DFT results

formula & space group & system & method & remark & result & observed \\
\hline
MnNiPdO6 & P312, #149 & - & SCAN+rVV10 & - & net magnetic moment 0.33 μB/atom & - \\
Pb2PtSeS2 & C2/c & - & vdW-DF-cx & - & density of states within about 0.4 eV of the Fermi level 0.346 states/eV per atom & - \\
Ti2AlN & R3m, #160 & - & TASK & - & density of states within about 0.4 eV of the Fermi level 0.401 states/eV per atom & - \\
IrPdGe4 & P4/mmm, #123 & on the lattice of IrNiGe4 & r2SCAN & without LO-TO splitting & highest zone-center phonon frequency 250 cm-1 & - \\
Ca2Pt3Ag & R-3m & on the lattice of Ca2Pt3Cu & HSE06 & - & density of states within about 0.2 eV of the Fermi level 0.421 states/eV per atom & - \\
BaLaCa2Pt & P4/mmm & on the lattice of BaSrCa2Pt & PBEsol & - & resistivity times mean free path, ρλ (along c) 22.78 10⁻¹⁶ Ω m² & - \\
Y2Mn2IrRuGe4 & C222, #21 & - & PET-OMat-S (machine-learned potential) & - & bulk modulus 123 GPa & - \\
In2Ga2STe3 & P3m1 & -3% biaxial strain in the (0001) plane & r2SCAN+D3(BJ) & without LO-TO splitting & highest zone-center phonon frequency 296 cm-1 & - \\
RbNaCdSnS4 & I-4 & - & PBEsol & - & static dielectric constant 9.3 & - \\
L12 VPt3 & - & - & HSE06 & - & density of states within about 0.2 eV of the Fermi level 0.485 states/eV per atom; spin polarisation near the Fermi level 42.57 %; largest spin moment on one atom 1.907 μB & VPt3 (phase not stated): ordered moment 1 μB (for V, 1.7 K, atomically ordered) \\
La2GeMoO8 & I-4, #82 & - & PET-MAD-S 1.6 (machine-learned potential) & - & volume 13.6 Å³/atom & - \\
SnSi3CGe3 & Amm2 & - & PET-OMAD-S (machine-learned potential) & - & shear modulus (Hill average) 30.00 GPa; Young's modulus (Hill average) 79.69 GPa; Poisson's ratio (Hill average) 0.328; longitudinal speed of sound in a polycrystal 4.909 km/s; transverse speed of sound in a polycrystal 2.483 km/s; elastic Debye temperature 313.5 K & - \\
CdHgS2 & P-4m2 & at 8 GPa & HSE06 & - & change in volume -10.02 % & - \\
InHgF3 & Pm-3m, #221 & - & PBEsol & - & bulk modulus 63 GPa & - \\
La3MnSb & P4mm & - & PBEsol & - & formation energy -0.44 eV/atom & - \\
RbNaZn2Sb2 & P-3m1, #164 & - & PBEsol & - & hole mass (harmonic mean over directions) 0.101 m_e; shear modulus (Hill average) 19.62 GPa; Young's modulus (Hill average) 47.51 GPa; elastic constant C11 94.74 GPa; elastic constant C12 28.56 GPa & - \\
Cs2PdSe2 & Immm, #71 & on the lattice of Cs2PdS2 & PBEsol & - & calculated smallest direct gap 1.469 eV & - \\
Ag2ZnSiO4 & Pc, #7 & +1.5% biaxial strain in the (001) plane & PET-MAD-S 1.6 (machine-learned potential) & - & energy relative to the unstrained cell 1.822 meV/atom; mean in-plane stress, positive in tension 1.541 GPa & - \\
Rb2NaZnF6 & I4/mmm, #139 & on the lattice of K2NaZnF6 & PBEsol & doubtful: the average over energy may be far from the value at the Fermi level itself, and can even change the other way & density of states within about 0.2 eV of the Fermi level 0.838 states/eV per atom & - \\
Si4GeSn3 & Pmm2, #25 & at 2 GPa & SCAN+rVV10 & - & volume 24.4 Å³/atom & - \\
InGaSe2 & P3m1, #156 & at 1 GPa & PET-MAD-S 1.6+D3(BJ) (machine-learned potential) & - & volume 26.0 Å³/atom & - \\
AgAl2B6 & P6/mmm, #191 & - & PBEsol & - & phonon-limited resistivity at 300 K 13.3 μΩ cm & - \\
Y2Au2Te & P-6m2 & - & HSEsol & - & density of states within about 0.2 eV of the Fermi level 0.669 states/eV per atom & - \\
BaWSe4 & I4_1/amd, #141 & - & r2SCAN & - & volume 36.6 Å³/atom & - \\
Rh3Hg2Sb & P-3m1 & - & HSE06 & - & volume 16.6 Å³/atom & - \\
Hf3ZrTi2Au3Cu3 & Cmm2 & +2.4% uniaxial strain along [001], other dimensions held & r2SCAN+SOC & - & density of states within about 0.4 eV of the Fermi level 0.512 states/eV per atom & - \\
CuAu3I4 & P-43m & - & PBEsol & - & volume 30.7 Å³/atom & - \\
AgMnInS3 & P1 & +2% biaxial strain in the (001) plane & SevenNet-l3i5 (machine-learned potential) & - & volume 24.4 Å³/atom & - \\
La6In2NO & Fm-3m, #225 & - & PET-OMAD-S (machine-learned potential) & - & longitudinal speed of sound in a polycrystal 3.812 km/s; transverse speed of sound in a polycrystal 1.984 km/s; elastic Debye temperature 223.0 K & - \\
MnNi3Ga2 & P-3m1, #164 & -0.75% biaxial strain in the (0001) plane & HSE06 & - & density of states within about 0.2 eV of the Fermi level 0.409 states/eV per atom; spin polarisation near the Fermi level -47.82 %; largest spin moment on one atom 4.179 μB & - \\
CsCl-type ruthenium aluminide & - & +1% biaxial strain in the (110) plane & r2SCAN-L & - & density of states within about 0.2 eV of the Fermi level 0.827 states/eV per atom; mean Fermi velocity 5.345 10⁵ m/s; energy relative to the unstrained cell 3.079 meV/atom; mean in-plane stress, positive in tension 3.830 GPa & - \\
B2 RhGa & - & - & HSE06 & - & density of states within about 0.2 eV of the Fermi level 0.237 states/eV per atom; mean Fermi velocity 7.099 10⁵ m/s & - \\